Simulation summary

* aluminum orthophosphate in I-4: a fit to the RPA's screening (on r2SCAN's bands) screening wavenumber 1.33 Å⁻¹
* PtSi2O6 in I4/mmm: r2SCAN cell volume per atom 15.9 A^3/atom
* calcium pentafluoroaluminate in Cmcm: r2SCAN density ρ 3.04 g cm⁻³, energy relative to competing phases 45 meV per atom, cohesive energy of the solid 5.42 eV per atom
* CoRuSi2 in P21: r2SCAN density ρ 7.47 g cm⁻³, energy relative to competing phases 15 meV per atom, cohesive energy of the solid 5.64 eV per atom
* Mg11Ni2Mn7Ge10O40 in R-3m: r2SCAN density ρ 4.88 g cm⁻³, energy relative to competing phases 22 meV per atom, cohesive energy of the solid 5.13 eV per atom
* InGa7As8 in F-43m: r2SCAN magnetization M 0.00 μB per atom
* TiIrF5 in C2/m: PET-OMat, harmonic, on a structure that the potential relaxed and DFT didn't MLIP-predicted lowest ω_opt(Γ) (< 0 if imaginary) -103 cm^-1, ML-potential frequency of the top Gamma-point phonon excluding the LO shift 764 cm^-1, MLIP-predicted frequency of the softest cell-doubling mode (negative for an unstable mode) -108 cm^-1, largest imaginary phonon frequency from a machine-learning potential (given as negative, 0 if none) -108 cm^-1, phonon ω_max (MLIP) 764 cm^-1
* manganese(IV) oxide in I4/m: r2SCAN+U EFM − E_min (minimum over collinear and non-collinear orders) 21 meV per magnetic atom
* allabogdanite (diiron phosphide) in Pnma, (100) facet: r2SCAN surface formation energy 1.56 J/m^2
* MgFeGe in P4/nmm, double counting: fixed, bands: r2scan, kelvin: 600: r2SCAN+DMFT at 600 K with a fixed double counting, paramagnetic paramagnetic DMFT band gap 0.0 eV
* Ti4Ni3Sn4 in P-43m: r2SCAN density ρ 6.97 g cm⁻³, energy relative to competing phases 115 meV per atom, cohesive energy of the solid 4.58 eV per atom, DOS at EF 0.12 per eV per atom
* YIn3O3 in P4/nmm: r2SCAN magnetization M 0.00 μB per atom